{"compound": "amorphous S-As (45 at.% As, balance S)", "method": "r2SCAN+rVV10", "remark": "a learned potential made the glass", "average As Born effective charge Z* [e]": 1.62, "average S Born effective charge Z* [e]": -1.32}
{"compound": "amorphous Se-Si (23 at.% Si, balance Se)", "method": "r2SCAN+rVV10", "remark": "a learned potential made the glass", "average Se Born effective charge Z* [e]": -0.67, "average Si Born effective charge Z* [e]": 2.24}
{"compound": "amorphous Se-Ge-Te (34 at.% Ge and 23 at.% Te, balance Se)", "method": "r2SCAN+rVV10", "remark": "a learned potential made the glass", "average Ge Born effective charge Z* [e]": 2.25, "average Se Born effective charge Z* [e]": -1.45, "average Te Born effective charge Z* [e]": -0.59}
{"compound": "amorphous AlMgSrON (29.7 at.% Al, 11.2 at.% Mg, 7.8 at.% Sr, 27.2 at.% O and 24.1 at.% N)", "method": "r2SCAN+rVV10", "remark": "a learned potential made the glass", "average Al Born effective charge Z* [e]": 2.44, "average Mg Born effective charge Z* [e]": 1.94, "average N Born effective charge Z* [e]": -2.37, "average O Born effective charge Z* [e]": -2.07, "average Sr Born effective charge Z* [e]": 2.46}